{"compound": "Mo(110) slab with a p(2×1) array of O adatoms in threefold-coordinated hollows (½ monolayer)", "system": "N atom (bonded to 2 C and Hf; one of 2 alike) of intact adsorbed Hf(NEtMe)4, adsorbate coverage of 0.55 per nm²", "method": "PBEsol ΔSCF on r2SCAN+rVV10 geometries", "remark": "its lab check passed, but had no case like this; at best metastable, as a reacted form is lower", "N 1s BE (vs. E_F, one-point calibration to experiment) [eV]": 397.49}
{"compound": "GaN(0001)–Al₂O₃ interface structure", "system": "Al atom (bonded to 4 O at 1.76 to 1.80 Å; 2.5 Å from the defect's centre; 1.6 Å into the amorphous Al2O3 from the interface at the N face (000-1) of GaN) at an N vacancy (charge +1; 0.9 Å into the GaN from the interface at the N face (000-1) of GaN) in a stack", "method": "HSE06 ΔSCF", "remark": "atoms' shifts narrowly missed their lab check; one small model of the interface; the glass has partly ordered; the frozen core made Al's shifts 12% off in test molecules", "Al 2p chemical shift relative to the same atom in the absence of the defect [eV]": 0.74}
{"compound": "MFM capacitor at 0 V (ferroelectric: tetragonal P4mm PbTiO₃ (001), both electrodes: Ir (001))", "system": "16-cation-plane film, TiO₂-terminated at the bottom and PbO-terminated at the top, Ir (fcc) strained to the film in-plane lattice, sharp interfaces, single domain", "method": "r2SCAN+rVV10", "remark": "not checked against measurements; carriers spilled into the film in r2SCAN+rVV10, so barriers and fields reflect a pinned band edge, not the interface", "ferroelectric modulation of the two-interface mean electron barrier (P↑ minus P↓) [eV]": 0.75, "top-electrode voltage at which both polarization states are equally stable (to first order) [V]": 0.67}
{"compound": "α-Al2O3", "space_group": "R-3c", "system": "N on O's site next to interstitial Cu, charge +2, spin 1, about C1 symmetry, nucleus: Cu with 5 O at 1.93 to 2.01 Å, 1 N at 1.94 Å and 2 Al at 2.26 to 2.28 Å, part of the defect and with the most spin", "method": "r2SCAN on HSE06 geometries", "remark": "transition-metal guests' couplings missed their lab check; much of the isotropic part may be the PAW potential's error; the orbital term is left out, and may be large", "A_iso(⁶³Cu) [MHz]": -198}
{"compound": "Si(110) surface with its remaining dangling bonds terminated by H", "system": "reaction I* + H* → HI(g) (recombinative desorption) at two top atoms that face each other across a trough (Si-I and Si-H), 1.25 nm² surface cell", "method": "HSE06-D3(BJ)//r2SCAN+rVV10", "remark": "not checked against measurements", "reaction energy ΔE_r to the isolated products [eV]": 3.32}
{"compound": "β-Si3N4(0001) with 6.0 NH2 and 6.0 NH per nm²", "system": "band of the rock of NH2 bonded to Si (one mode per cell) at the reacting site before the step N-HfCl3* + N2H4 → N-HfCl2(NHNH2)* + HCl (earlier: HfCl4 binds at N-H and loses Cl as HCl), 1.5 nm² cell", "method": "rev-vdW-DF2", "remark": "such values missed their lab check in r2SCAN+rVV10; less sure, as it couples to atoms that were held", "ν̃_harm [cm^-1]": 794}
{"compound": "GaN(0001), with OH on three in four of the top Ga atoms and H2O on the rest", "system": "Cl atom (in Cl5Si2; bonded to Si; one of 5 alike) of the adsorbed product of the step O-H* + Si2Cl6 → O-Si(SiCl3)Cl2* + HCl (SiCl3 = trichlorosilyl), coverage 0.95 per nm²", "method": "r2SCAN+rVV10", "remark": "the slab has an unscreened polarization field; the surface is metastable, as it has a lower form; the product may have lower forms", "interatomic distance between bonded Cl and Si atoms [Å]": 2.04, "vertical distance above the highest heavy atom of the adsorbate-free surface [Å]": 2.7}
{"compound": "TiN", "space_group": "Fm-3m", "system": "B step (close-packed, with a triangular microfacet) on the Ti-ended (111) surface, unreconstructed, one layer high, from the vicinal (221) surface with terraces 8.6 Å wide, second lowest-energy edge termination in PBEsol at midway chemical potentials, whose least coordinated atom is Ti with 2 neighbours, with 0.33 fewer N atoms per period than the crystal and its terraces would have", "method": "RPBE on rescaled PBEsol geometries", "remark": "the same calculation in r2SCAN+rVV10 missed its lab check; the unreconstructed terrace may be unstable against steps", "ledge energy per edge period with μ at the mean of its pure-element bounds [meV]": 643, "step line energy at the midpoint of the chemical potential range bounded by the pure elements [meV/Å]": 212.5, "E_step per period (Ti-rich, μ_Ti = μ of pure Ti) [meV]": 132, "E_step per period (N-rich, μ_N = μ of pure N) [meV]": 1155}
{"compound": "amorphous InGaZnO_x (In/Ga/Zn molar ratio 1/3/6)", "system": "Ga atom (bonded to 4 O; to 5 O without the defect; 2.27 Å from the defect) at an O vacancy (charge +2; the missing O was bonded to 1 Ga and 3 Zn; nearest metals Zn at 2.2 Å, Ga at 2.3 Å, Zn at 2.5 Å, Zn at 2.6 Å and Ga at 3.1 Å)", "method": "LAK on r2SCAN geometries", "remark": "such values missed their lab check; a learned potential made the glass; includes a lasting rearrangement of the glass", "nuclear quadrupole coupling constant C_Q of ⁷¹Ga [MHz]": 17.1}
{"compound": "monoclinic HfO₂", "space_group": "No. 14", "system": "Ta_Hf–Si_Hf pair, most favourable atomic arrangement for each defect charge", "method": "HSE06", "remark": "the supercell may bias an open shell's anisotropy; a charge isn't stable at this strain; not checked against measurements", "Fermi level above E_V at which the stable charge state changes between 0 and -1, with +2% biaxial strain in the (001) plane [eV]": 4.594}
{"compound": "amorphous In-Ga oxide (In:Ga = 3:1)", "system": "In atom (bonded to 5 O; 3.60 Å from the defect) at an O vacancy (charge +2; the missing O was bonded to 3 In and 1 Ga; nearest metals In at 2.1 Å, In at 2.2 Å, In at 2.6 Å, Ga at 2.6 Å and In at 3.6 Å)", "method": "LAK on r2SCAN geometries", "remark": "such values missed their lab check, which had only other elements; a learned potential made the glass", "C_Q (e²qQ/h) of ¹¹⁵In [MHz]": 230}
{"compound": "adsorbate-free Cu (111) facet", "system": "C atom (bonded to 3 H and N; one of 6 alike) of intact adsorbed P(NMe2)3, adsorbate coverage of 1.14 per nm²", "method": "r2SCAN ΔSCF on r2SCAN+rVV10 geometries", "remark": "not checked against measurements; the hole is probably overscreened in this small cell", "core-level C 1s binding-energy shift (relative to C bonded to 3 H and N in gaseous P(NMe2)3, after adding the adsorbate-free surface's work function) [eV]": -0.46, "final-state (screening) part of the C 1s shift (relative to C bonded to 3 H and N in gaseous P(NMe2)3, after adding the adsorbate-free surface's work function) [eV]": -2.17}
{"compound": "cubic Y2O3", "space_group": "Ia-3", "system": "Ge on Y's site, on the Y site with 6 O neighbours at a mean 2.28 Å, net spin 1 μB at charge 0 and 0 μB at charge -1", "method": "HSE06", "remark": "one charge is never the lowest (negative U)", "acceptor ionization energy (0/−1) [eV]": 3.06, "(0/−1) charge transition level below the CBM [eV]": 2.60}
{"compound": "C at an interstitial site near the interface between (11̄00)-oriented 4H-SiC and its SiO₂ overlayer", "system": "6.2 Å deep in the 4H-SiC at interface 2, +2 charge state bonded to 1 C + 2 Si, -2 charge state bonded to 4 Si", "method": "HSE06", "remark": "one site in one model; this method missed its lab check; includes rebonding", "optical transition level for charge +2 → +1 above E_V of 4H-SiC [eV]": 1.48, "Franck-Condon shift in the final state of the +2 → +1 charge transition [eV]": 0.68, "optical transition level for charge +1 → +2 above E_V of 4H-SiC [eV]": 0.18, "Franck-Condon shift in the final state of the +1 → +2 charge transition [eV]": 0.61, "mass-weighted displacement ΔQ between charge states +2 and +1 [amu^½ Å]": 9.8}
{"compound": "V_Si near the interface of HfO₂-capped SiO₂ on Si₀.₇₅Ge₀.₂₅(001) strained to Si", "system": "1.6 Å from interface 4 on the Si₀.₇₅Ge₀.₂₅ side, lower Si₀.₇₅Ge₀.₂₅ (001) abutting SiO₂, 4×Si coordination", "method": "HISS", "remark": "one site in one model; includes a wider rearrangement of the stack; not converged with the cell's size; the same calculation in HSE06 missed its lab check", "U_eff (q = -1) [eV]": 0.63}
{"compound": "AuAl₂", "space_group": "No. 225", "system": "free-standing (110) slab, 0.42 nm thick,, 2-layer slab", "method": "r2SCAN", "remark": "this method missed its lab check on elements' work functions", "work function [eV]": 4.53}
{"compound": "amorphous InGaZnO_x (In/Ga/Zn molar ratio 1/4/1)", "system": "Ga atom (bonded to 4 O; 3.53 Å from the defect) at interstitial H (charge +1; as a hydroxyl; nearest metals Ga at 2.4 Å, In at 2.8 Å, Ga at 2.8 Å, Ga at 3.0 Å and In at 3.1 Å)", "method": "LAK on r2SCAN geometries", "remark": "such values missed their lab check; a learned potential made the glass", "nuclear quadrupole coupling constant C_Q of ⁷¹Ga [MHz]": 15.9}
{"compound": "amorphous SiO2 with 2.1 OSiMe3 and 2.1 OH per nm²", "system": "recoil ejection of H from the surface, kick along the outward normal to the H atom, which has 1 H-O bond to the surface and lies 3.80 Å below the highest atom, 1.45 nm² cell at 0 K, one trajectory after a recoil of 8.55 eV", "method": "r2SCAN molecular dynamics", "remark": "a learned potential made the glass", "H kinetic energy perpendicular to the surface at 15.12 fs [eV]": 1.40, "H kinetic energy perpendicular to the surface at 18.27 fs [eV]": 1.22, "H kinetic energy perpendicular to the surface at 21.54 fs [eV]": 1.21, "H kinetic energy perpendicular to the surface at 24.84 fs [eV]": 1.22, "H kinetic energy perpendicular to the surface at 28.13 fs [eV]": 1.22, "H kinetic energy perpendicular to the surface at 31.43 fs [eV]": 1.21}
{"compound": "bilayer of H-MoSTe (Te-Mo-S from the bottom) on H-MoSTe (S-Mo-Te from the bottom) sliding from AbA BcB to AbA CaC stacking", "system": "sites labeled bottom to top, uppercase for anions and lowercase for cations", "method": "r2SCAN+rVV10", "remark": "not checked against measurements", "shear-type domain boundary energy (Frenkel-Kontorova) [eV/nm]": 0.773, "Frenkel-Kontorova tensile soliton energy [eV/nm]": 1.236, "domain wall (DW) width (tensile type, Frenkel-Kontorova estimate) [nm]": 7.21}
{"compound": "cubic diamond (C)", "system": "B_C–B_C pair, charge -1, spin 1/2, about D3d symmetry, nucleus: C with 4 C at 1.54 Å, 4.95 Å from the atom with the most spin, mean of 6 alike", "method": "r2SCAN on HSE06 geometries", "site spin magnetisation (Voronoi-cell integration) [electrons]": 0.004}
{"compound": "perovskite BaTiO₃:La,Al (1 La_Ba + 1 Al_Ti per 8 f.u.)", "system": "one special quasirandom structure, stress-free, space group R3m", "method": "r2SCAN+rVV10", "remark": "not checked against measurements", "effective coordination number of La": 11.0, "maximum La displacement from the ideal position [Å]": 0.22, "average bond length d_av of Ti [Å]": 1.966, "minimum Ti bond distance d_min [Å]": 1.874, "effective coordination number of Ti": 5.6, "maximum Ti displacement from the ideal position [Å]": 0.16}
{"compound": "aqueous cleavage of the Si-N bond of SiCl(OH)2-NHSiH3 (a cluster model of nitride with leftover Cl) by F⁻", "system": "explicit solvation by 3 further H2O, 1 mol dm⁻³ etchant, by an associative mechanism", "method": "LC-ωPBE-D3(BJ)/SMD//B3LYP-D4", "remark": "this method missed its lab check; the change with temperature is unreliable; ωB97M-V's Si-N barriers are far below those from measured etch rates", "log10 of the reaction rate per bond in 1/s from the Eyring equation at 80 °C with 1 M etchant": 0.2}
{"compound": "short-circuited TiN(111)/Pca2_1-Hf₀.₅Zr₀.₅O₂(001)/TiN(111) heterostructure with each electrode terminated by its Ti plane", "system": "8 cation planes thick, ordered alloy, rock-salt TiN strained to fit the film, abrupt single-domain model, polarization counted from cubic fluorite, with 1 O added for each outermost cation at its top interface, polarized away from the top interface", "method": "r2SCAN+rVV10", "remark": "the same calculation in HSE06 missed its lab check; the film became distorted at an interface", "Φ_n (P pointing toward the interface) [eV]": 0.37}
{"compound": "MgF₂ surface with (110) orientation", "system": "ligand transfer F* + SiCl4 → Cl* + SiFCl3, which hands Cl to a top Mg atom (originally bonded to 5 F), 1.58 nm² surface cell", "method": "RPBE//r2SCAN+rVV10", "remark": "r2SCAN+rVV10 missed its lab check on barriers", "E(TS) − E(adsorbed state) [eV]": 0.82, "transition state energy with respect to the separated reactants [eV]": 1.05, "activation energy of the reverse reaction, measured from the adsorbed products [eV]": 0.17}